With PBEsol+DMFT, we obtain for CrRhNi6 (P4/mmm) a maximum PM-phase persistent d-shell moment of 2.118 μB, a largest unscreened (instantaneous) d-shell local moment of 2.853 μB and a quasiparticle mass renormalisation of 2.312. With PBEsol+DMFT, we obtain for HfMoS3Te (P3m1) (in the unit cell of HfZrS3Te) a maximum PM-phase persistent d-shell moment of 1.669 μB and a largest unscreened (instantaneous) d-shell local moment of 2.353 μB. With PBEsol+DMFT, we obtain for Fe4Co8SiGe3 (Pm-3m) a maximum PM-phase persistent d-shell moment of 2.583 μB and a largest unscreened (instantaneous) d-shell local moment of 2.765 μB. Calculations on Ni3Pt4Cu (P4/mmm) with PBEsol+DMFT yield a maximum PM-phase persistent d-shell moment of 0.340 μB, a largest unscreened (instantaneous) d-shell local moment of 1.062 μB and a quasiparticle mass renormalisation of 1.533. With PBEsol+DMFT, we obtain for MgMnSi (P4/nmm) (ε_[001] = +1.2%, uniaxial) a maximum PM-phase persistent d-shell moment of 1.779 μB and a largest unscreened (instantaneous) d-shell local moment of 2.498 μB. Calculations on MnFePt2Ni4 (Pmm2) with PBEsol+DMFT yield a maximum PM-phase persistent d-shell moment of 3.601 μB and a largest unscreened (instantaneous) d-shell local moment of 3.757 μB. Calculations on HfTi2C (Cmmm) with PBEsol+DMFT yield a maximum PM-phase persistent d-shell moment of 0.129 μB, a largest unscreened (instantaneous) d-shell local moment of 1.590 μB and a quasiparticle mass renormalisation of 1.118. Calculations on Ti6Ga2O (Fm-3m) with PBEsol+DMFT yield a maximum PM-phase persistent d-shell moment of 0.124 μB and a largest unscreened (instantaneous) d-shell local moment of 1.644 μB. With PBEsol+DMFT, we obtain for FeRh4Zn2Sn (P4/mmm) a maximum PM-phase persistent d-shell moment of 3.007 μB and a largest unscreened (instantaneous) d-shell local moment of 3.130 μB. With PBEsol+DMFT, we obtain for Cd4Cu2S5O (C2/m) (P = 2.5 GPa) a maximum PM-phase persistent d-shell moment of 0.025 μB, a largest unscreened (instantaneous) d-shell local moment of 0.547 μB and a quasiparticle mass renormalisation of 1.031. Calculations on MnCoAl4O8 (F-43m) with PBEsol+DMFT (remark: not the ground state) yield a maximum PM-phase persistent d-shell moment of 4.814 μB and a largest unscreened (instantaneous) d-shell local moment of 4.833 μB. With PBEsol+DMFT, we obtain for Ta2TiSi3C6 (P3m1) a maximum PM-phase persistent d-shell moment of 0.102 μB, a largest unscreened (instantaneous) d-shell local moment of 1.464 μB and a quasiparticle mass renormalisation of 1.023.